compound, space group, system, method, remark, result
"silanol-terminated SiO2(101) in the α-cristobalite structure, αOH = 4.9 OH/nm² (single silanols only)", -, "reaction O-H* + O-WF5* → (O)2WF4* + HF (later ligand exchange; following O-H* + WF6 → O-WF5* + HF; the grafted W is bonded to one O of the surface), 1.63 nm² cell", RPBE//r2SCAN+rVV10, r2SCAN+rVV10 missed its lab check on barriers, "activation energy barrier (Ea) 1.87 eV; Eb,rev referenced to the adsorbed products 0.40 eV"
"(Ca, Si) co-doped layered hexagonal Al0.67Sc0.33N with 2.08% Ca and 2.08% Si on the cation sites, layers held flat", -, "stress-free, one quasi-random Al30Sc16SiCaN48 cell", r²SCAN, not checked against measurements, cell parameter a 3.449 Å; cell parameter c 4.287 Å
rhombohedral TiBaO3, #160, scandium at the titanium position, HSE, -, "r_min(Sc–O), charge state q = +1 2.02 Å; magnitude of the Sc displacement from its lattice site for defect charge +1 0.25 Å; r_min(Sc–O), charge state q = -1 2.07 Å; magnitude of the Sc displacement from its lattice site for defect charge -1 0.12 Å"
Ru(0001)/a-SiO2/Ru(0001) (+1.1 O/nm²), -, O atom (bonded to 1 Si at 1.57 Å and 1 La at 2.19 Å with an angle of 148°; bonded to the added La; 3.7 Å into the amorphous SiO2 from the electrode's outer plane) at La on Si's site (2.8 Å into the amorphous SiO2 from the electrode's outer plane) in a stack, r2SCAN ΔSCF, atoms' shifts narrowly missed their lab check; one small model of the interface; the oxide's binding energies are probably too high, "O 1s CEBE (zero at EF, scale calibrated to one measured line) 530.19 eV"
the reaction (CH3)2NNH2* → N(CH3)2* + NH2* on Mo(110) precovered with 5.3 Br per nm², -, 1.12 nm² cell, optB88-vdW//rev-vdW-DF2, "the same calculation in rev-vdW-DF2 missed its lab check on clean surfaces' barriers; the layer rearranges into a higher form than its reference, and a lower one may exist", "activation barrier relative to the adsorbed reactant 0.44 eV; ΔEa,app (covered − clean), with gas-phase reference states 0.74 eV"
"dimerized Si(100) slab (2×1 reconstruction, one terminal H per dimer atom)", -, "band of the C-H stretch of CH2 bonded to C and N (the 4th highest in wavenumber of 4 such; one mode per cell) at the reacting site after the step Si-H* + Hf(NEt2)4 → Si-Hf(NEt2)3* + HNEt2, 1.2 nm² cell", r2SCAN+rVV10, the product may have lower forms, mean bond distance of the stretching bonds 1.116 Å; axial component of the bond's Cartesian interatomic force constant 24.1 eV/Å²
a free-standing (01-11) film of 6 cation layers cut from hexagonal (P-3m1) La2O3, -, "indexed on a 3.9 × 3.9 × 6.1 Å cell, 2×1 cell, with 3 × (O replaced by 2 F) on each face per 55 Å² cell", PBEsol on r2SCAN+rVV10 geometries, not checked against measurements, "E_surf (mean of both faces, relative to the crystal and free HF and H2O at 0 K) -1.49 J/m²; energy relative to the bulk hexagonal (P-3m1) phase and free HF and H2O at 0 K -425.2 meV per cation; ΔE per O → 2 F exchange vs. the bare slab (HF in, H2O out, negative if favorable) -2.521 eV; absolute difference in E_vac between the top and bottom surfaces 0.00 eV"
amorphous 2:1:3 indium-gallium-zinc oxide, -, "O atom (neighbours Ga at 1.86 Å (which has 4 O), Zn at 1.98 Å (4 O), Zn at 2.06 Å (4 O), In at 2.25 Å (6 O)), defect-free, quenched sample 6", r²SCAN, not checked against measurements; a learned potential made the glass, O 1s XPS binding energy shift (initial-state approximation) referenced to the mean of all O sites in the defect-free film 0.47 eV